First-principles data

According to r2SCAN meta-GGA, the (001) face of platinum boride Pt6B in #15 (remark: on (001), next to Pt) has a kinetic barrier to dissociation of surface-bound CH4 with the r2SCAN meta-GGA of 0.80 eV, a r2SCAN activation energy for CH4 dissociation from the gas phase of 0.708 eV, a DFT-r2SCAN energy of side-by-side CH4 dissociation products of -0.02 eV and a DFT-r2SCAN transition-state energy for bond cleavage in CH4 of 0.71 eV.

At the r2SCAN+U level, the sodium iron oxide NaFe3O5 in #58 shows a ΔHf of -1.7 eV per atom.

According to r2SCAN meta-GGA, the (130) surface of Ti4GaC2 in Cmcm has a r2SCAN energy change on adsorption of NH3 without dissociation of -1.21 eV.

According to r2SCAN meta-GGA, the (001) face of Gd-Ru-Ga-Sn compound Gd2RuGa4Sn2 in #139 has a ΔE_H* (r2SCAN) of 0.37 eV, an E_ads of CO (r2SCAN) of -0.602 eV and a r2SCAN adsorption energy of H relative to that of CO of 0.97 eV.

At the r2SCAN meta-GGA level, Ba2GeP2 in #14 shows an average volume per atom of 30 Å³/atom.

According to r2SCAN meta-GGA, the (01-15) surface of LaScO3 in R-3c has a surface energy per unit area of 1.4 J m⁻².

At the a learned potential, in random cells that it relaxed and DFT didn't level, the Ti-W compound TiW7 in #229 (pair: Ti W) shows an E_ord (MLIP energies, cells relaxed with the MLIP and not DFT) of 5 meV per atom.

According to the study of doping limits (r2SCAN+rVV10, against HSE06's band edges), Cu2SiTe3 in #9 has an n-type doping limit below the conduction band minimum of 0.63 eV and a p-type pinning level E_pin − E_VBM of -0.72 eV.

According to r2SCAN+rVV10, the Y-Ni-Sn compound YNiSn in #62 has a net magnetization of 0.0 μB per atom.

At the HSE06+D3 level, silicon diselenide (SiSe2) in #72 shows a net magnetization of 0.0 μB per atom.

According to DFT (PBEsol), indium phosphide (InP) has a ΔHf of -0.2 eV per atom. Experimentally, it has a formation enthalpy of -88.7 kJ/mol (298 K).

According to r2SCAN, against HSE06's band edges, F replacing S in tetragonal silicon disulfide in #122 has a donor transition level below the conduction band minimum of 2.16 eV, an EA − EV of 2.94 eV and a distance of the deepest charge transition level from the closer band edge of 2.04 eV.

According to r2SCAN meta-GGA, the (331) face of Y-Ag-Ga compound Y2AgGa in #225 has a work function Φ of 3.3 eV.

According to the study of a defect in HSE06 (with r2SCAN+rVV10's lattice and size correction), Se replacing As in SbAsO4 in #11 has a defect acceptor ionization energy EA − EV calculated with HSE06 of 2.13 eV, a HSE06 ionization energy of the deepest defect level, measured from the nearer band edge of 2.13 eV and an EC − ED of the dopant (HSE06) of 2.68 eV.

At the r2SCAN+rVV10 level, the (0001) face of strontium bismuth telluride Sr2Bi2Te5 in #164 shows a surface energy per unit area of 0.1 J m⁻².

According to r2SCAN meta-GGA, the magnesium titanium nitride MgTi3N in #221 has a lowest energy change on exchanging the positions of two dissimilar atoms of 0.90 eV.